Calculations on trigonal Al₃PAs₂ (space group P3m1, No. 156) with revPBE+D3 yield an electron effective mass m* of 0.32 mₑ.